r2SCAN+rVV10 shifted to the HSE06 gap gives RbGdS2 in R-3m a refractive index perpendicular to the c axis at 589 nm of 2.32 and a n (E ∥ c, λ = 589 nm) of 2.19.
r2SCAN shifted to the HSE06 gap predicts that tetragonal Lu2Ge2O7 has a refractive index perpendicular to the c axis at 589 nm of 1.87 and a n (E ∥ c, λ = 589 nm) of 1.85.
r2SCAN+rVV10 shifted to the HSE06 gap predicts that W2MoTe2S4 in P3m1, no. 156 has a refractive index perpendicular to the c axis at 589 nm of 4.76 and a n (E ∥ c, λ = 589 nm) of 3.36.
r2SCAN shifted to the HSE06 gap predicts that LiCmW2O8 in P-1, no. 2 has a n (λ = 589 nm, E at 42° to a) of 2.07, a refractive index at 24° from [001] at a wavelength of 589 nm of 2.11 and a n (λ = 589 nm, E at 46° to b) of 2.16.